First-principles data

formula	space group	theory	result	measured
orthorhombic BaSi	Cmcm	r²SCAN	theoretical density 4.35 g/cm^3; signed distance to the hull of all other phases (positive above) -30 meV/atom; cohesive energy 3.88 eV per atom; electronic DOS g(E_F) 0.24 per eV per atom	density 4.433 g/cm³ (X-ray)
orthorhombic SnTe	Pnma	rev-vdW-DF2	theoretical density 6.38 g/cm^3; signed distance to the hull of all other phases (positive above) 26 meV/atom	SnTe (Fm-3m): density 6.452 g/cm³ (300 K)
orthorhombic FeRbCl3	Amm2	GGA-PBE	theoretical density 3.09 g/cm^3; signed distance to the hull of all other phases (positive above) 5 meV/atom; cohesive energy 3.29 eV per atom	-
K3Mn2P2F	R-3m	r²SCAN	theoretical density 2.64 g/cm^3; signed distance to the hull of all other phases (positive above) 185 meV/atom; cohesive energy 3.15 eV per atom	-
Th2Cu2ZnGe	P-6m2	r²SCAN	theoretical density 9.70 g/cm^3; signed distance to the hull of all other phases (positive above) 54 meV/atom; cohesive energy 4.58 eV per atom; electronic DOS g(E_F) 0.83 per eV per atom	-
monoclinic IrFePr2O6	P21/c	r²SCAN	theoretical density 8.44 g/cm^3; signed distance to the hull of all other phases (positive above) 29 meV/atom	-
tetragonal CrMnK2O4	I-4	r2SCAN+U	theoretical density 3.26 g/cm^3	-
orthorhombic MoW3B4	Pmm2	r²SCAN	theoretical density 13.87 g/cm^3; signed distance to the hull of all other phases (positive above) 10 meV/atom; cohesive energy 7.19 eV per atom; electronic DOS g(E_F) 0.40 per eV per atom	-
orthorhombic FeCsO2	P212121	r2SCAN+rVV10	theoretical density 5.07 g/cm^3; cohesive energy 4.69 eV per atom	-
monoclinic Mn2RbF8	P2/m	r2SCAN+U	theoretical density 3.21 g/cm^3; signed distance to the hull of all other phases (positive above) 22 meV/atom	-
orthorhombic AlNiTi	Cmcm	r²SCAN	theoretical density 5.37 g/cm^3; signed distance to the hull of all other phases (positive above) 31 meV/atom; electronic DOS g(E_F) 0.69 per eV per atom	-
orthorhombic VTaO4	Cmmm	GGA-PBE	theoretical density 7.27 g/cm^3; signed distance to the hull of all other phases (positive above) 44 meV/atom; cohesive energy 6.90 eV per atom; electronic DOS g(E_F) 0.46 per eV per atom	-